DFT results

RPBE run on Sb adatom on Cu(100) (remark: the same calculation in r2SCAN+rVV10 missed its lab check on barriers) finished: hopping diffusion barrier in the easiest direction = 0.632 eV, barrier for exchange with a surface atom = 0.830 eV
DFT (PBEsol) run on single Cu atom adsorbed on the Rh(111) surface at 1/4 ML S coverage (remark: not checked against measurements; the added element's arrangement is assumed) finished: hopping diffusion barrier in the easiest direction = 0.261 eV
r2SCAN+rVV10 run on single Cu adatom on bare wurtzite ZnO(10-10) (remark: this method missed its lab check on barriers; a lower route may have been missed) finished: hopping diffusion barrier in the easiest direction = 0.380 eV
DFT (PBEsol) run on Mn adatom on Ru(0001) (remark: the same calculation in r2SCAN+rVV10 missed its lab check on barriers) finished: hopping diffusion barrier in the easiest direction = 0.206 eV
rev-vdW-DF2 run on H_1 on clean TiN(100) (remark: the same calculation in r2SCAN+rVV10 missed its lab check on barriers) finished: hopping diffusion barrier in the easiest direction = 0.487 eV
r2SCAN+rVV10 run on S adatom on Mo(110) (remark: this method missed its lab check on barriers) finished: hopping diffusion barrier in the easiest direction = 0.716 eV
rev-vdW-DF2 run on single W atom adsorbed on monolayer 1T-HfS₂ (remark: the same calculation in r2SCAN+rVV10 missed its lab check on barriers) finished: hopping diffusion barrier in the easiest direction = 0.995 eV
RPBE run on single Cu adatom on one layer of pseudomorphic Au on W(110) (remark: not checked against measurements; the added element's arrangement is assumed) finished: hopping diffusion barrier in the easiest direction = 0.263 eV, barrier for exchange with a surface atom = 0.399 eV
HSE06//r2SCAN+rVV10 run on single copper adatom on the silicon (100)-(2×1) surface with one chlorine atom bonded to every dimer atom (remark: the same calculation in r2SCAN+rVV10 missed its lab check on barriers; the adatom is metastable, as it's lower once it enters or rearranges the surface; may depend on the cell and k-mesh) finished: hopping diffusion barrier in the easiest direction = 0.236 eV
rev-vdW-DF2 run on Mn_1 on clean GaN(101̄0) (remark: the same calculation in r2SCAN+rVV10 missed its lab check on barriers; the search for paths was incomplete; a saddle lies slightly off the traced path) finished: hopping diffusion barrier in the easiest direction = 0.380 eV, hopping diffusion barrier in the second easiest direction = 1.389 eV
DFT (PBEsol) run on single Co adatom on one layer of pseudomorphic Ru on Ta(110) (remark: not checked against measurements; it's partly embedded in the top layer; functionals disagree on its spin; the clean slab's structure differs between functionals; the added element's arrangement is assumed) finished: hopping diffusion barrier in the easiest direction = 0.583 eV
r2SCAN+rVV10 run on a single Co adatom on Co(0001) with Ag in a quarter of its top layer (remark: not checked against measurements; the added element's arrangement is assumed) finished: hopping diffusion barrier in the easiest direction = 0.720 eV, barrier for exchange with a surface atom = 1.321 eV
DFT (PBEsol) run on lone manganese adatom on monolayer WSe₂ (remark: the same calculation in r2SCAN+rVV10 missed its lab check on barriers) finished: hopping diffusion barrier in the easiest direction = 0.262 eV
HSE06//r2SCAN+rVV10 run on a single Ru adatom on bare InP(110) (remark: the same calculation in r2SCAN+rVV10 missed its lab check on barriers; the adatom is metastable, as it's lower once it enters or rearranges the surface; it may sink or react before it hops; it lies within the top layers, so is no ordinary adatom) finished: hopping diffusion barrier in the easiest direction = 0.382 eV, hopping diffusion barrier in the second easiest direction = 1.081 eV
RPBE run on Ir self-adatom on Ir(111) with 25 at.% Ga in the outermost layer (remark: not checked against measurements; the added element's arrangement is assumed) finished: hopping diffusion barrier in the easiest direction = 0.332 eV, barrier for exchange with a surface atom = 0.582 eV
RPBE run on single Ni adatom on θ-TaN(0001), with a full layer of NH in the places of the next N (remark: the same calculation in r2SCAN+rVV10 missed its lab check on barriers; an idealized termination) finished: hopping diffusion barrier in the easiest direction = 0.584 eV